| Crystal | Symmetry | System | Theory | Remark | Triple donor level (3+/2+) above Ev [eV] |
|---|---|---|---|---|---|
| zinc-blende CdS | F-43m | Ir on Cd's site | G₀W₀@r2SCAN + r2SCAN relaxation energies | spin-orbit coupling matters here, and is left out; less sure for a partly filled d or f shell; a charge may not be stable; an unsure finite-size correction; not converged with the cell's size; not checked against measurements | 0.23 |